TASK run on NiAs-type BaO (P6_3/mmc, no. 194), (11-20) biaxial strain, ε = -1.6% finished: median optical transition energy E_med = 9.764 eV
HSE06 run on monoclinic Pb5S2Se2Te (C2/m, no. 12) finished: computed minimum direct band gap = 0.794 eV
r2SCAN run on Na6Fe2O5 (Cm) finished: mean first-shell distance at the Na site = 2.448 Å
SevenNet-0 (machine-learned potential) run on trigonal MgPb3Sn2S6 (P3m1, no. 156), (0001) biaxial strain, ε = -1.5% finished: atomic volume = 24.4 Å^3/atom
SevenNet-l3i5+D3(BJ) (machine-learned potential) run on tetragonal PICl6 (P-42_1m, no. 113) finished: atomic volume = 30.9 Å^3/atom
rev-vdW-DF2 run on orthorhombic LiHTe (Pmc2_1, no. 26) finished: atomic volume = 22.8 Å^3/atom
MEAM (force field) run on orthorhombic MnFeCo2Ni4 (Pmm2, no. 25), (001) biaxial strain, ε = -1.5% finished: strain energy per atom = 4.280 meV per atom, mean in-plane stress (negative in compression) = -4.152 GPa
PET-OMat-S (machine-learned potential) run on trigonal CrMoN2 (P-3m1, no. 164) finished: enthalpy of formation = -0.51 eV per atom
PET-OMat-S (machine-learned potential) run on rhombohedral V3Cr3Ge2 (R32, no. 155) finished: atomic volume = 12.7 Å^3/atom
MACE-MPA-0 (machine-learned potential) run on Ni9PdSn2 (P4/mmm) (remark: without LO-TO splitting) finished: ω_max(Γ) = 240 1/cm
rVV10 run on triclinic C4F4S3 (P-1, no. 2) (remark: doubtful) finished: electron effective mass m* = 2.40 m₀
LDA (VWN) run on Sr2Pd3CuBi4 (P-4m2) finished: mean density of states in a window of roughly ±0.2 eV centred on EF = 0.451 states/eV per atom
PBEsol run on tetragonal Nb4VRh5 (P4/mmm, no. 123), (001) biaxial strain, ε = -0.75% finished: mean density of states in a window of roughly ±0.2 eV centred on EF = 0.893 states/eV per atom, mean in-plane stress (negative in compression) = -2.918 GPa
rev-vdW-DF2 run on orthorhombic LuSe5 (Cmcm, no. 63), in the ScSe5 lattice finished: mean density of states in a window of roughly ±0.4 eV centred on EF = 0.372 states/eV per atom
HSE06 run on Ta4RhSi (I422) (remark: without LO-TO splitting) finished: ω_max(Γ) = 401 1/cm
r²SCAN+rVV10 run on hexagonal CoCN2 (P6_3/mmc, no. 194) finished: mean density of states in a window of roughly ±0.2 eV centred on EF = 0.334 states/eV per atom
PET-OMAD-S (machine-learned potential) run on orthorhombic ordered Sn1.5Si1.5Pb2 (Imm2, no. 44) finished: bulk modulus B0 = 42 GPa
SevenNet-0 (machine-learned potential) run on orthorhombic Fe5Ge2 (Ibam, no. 72), (001) biaxial strain, ε = +2% finished: atomic volume = 12.8 Å^3/atom
PBEsol run on Cs3NbO4 (Imm2), +1.5% biaxial strain in the (001) plane finished: atomic volume = 26.0 Å^3/atom
AM05 run on rhombohedral BaNi4O8 (R-3m, no. 166) (remark: doubtful: it includes the strain energy of another functional's geometry) finished: enthalpy of formation = -1.10 eV per atom
rSCAN run on BeZrIrAl (F-43m) finished: electron effective mass m* = 1.30 m₀
PBEsol run on tetragonal LuSbO4 (I4_1/amd, no. 141) finished: elastic modulus C44 = 55.18 GPa, isotropic Poisson ratio (VRH) = 0.348, longitudinal sound velocity vl (polycrystalline) = 5.332 km/s, isotropic aggregate VS = 2.576 km/s, Debye temperature from elastic constants = 356.6 K
r²SCAN+SOC run on Lu2Ir5B4 (Fmmm) finished: atomic volume = 13.4 Å^3/atom
PBEsol run on orthorhombic Mn2SnPb3 (Fmm2, no. 42), (001) in-plane biaxial strain of +2.4%, no out-of-plane cell relaxation finished: total magnetic moment per atom = 1.08 Bohr magnetons per atom
WC run on cubic AgBC4N4 (P-43m, no. 215), under 3 GPa pressure finished: electron effective mass m* = 2.96 m₀
PBEsol+DMFT run on Ag2NiAu (P4/mmm), at 3 GPa finished: computed bandgap energy = 0.00 eV
TM run on cubic ZrRuCoGe (F-43m, no. 216) finished: mean density of states in a window of roughly ±0.4 eV centred on EF = 0.395 states/eV per atom, spin polarisation in the vicinity of the Fermi level = 91.04 %, largest atomic spin magnetic moment = 0.975 μ_B
HSEsol run on tetragonal MnRh5Cu2 (I4/mmm, no. 139) finished: computed bandgap energy = 0.00 eV
r²SCAN+rVV10 run on monoclinic Sn2GeZnO4 (Pm, no. 6) finished: hole effective mass (harmonic mean over directions) = 0.519 m₀
HSE06+D3 run on rhombohedral LaHAt2 (R3m, no. 160), in the LaFAt2 lattice finished: elastic modulus C33 = 11.32 GPa, elastic modulus C44 = 2.52 GPa, isotropic Poisson ratio (VRH) = 0.233
LDA run on trigonal Hf2SnSSe5 (P3m1, no. 156), (0001) biaxial strain, ε = +2% finished: electron effective mass m* = 0.44 m₀
r2SCAN run on monoclinic Pd8Sn3 (C2/m, no. 12) (remark: without LO-TO splitting) finished: ω_max(Γ) = 198 1/cm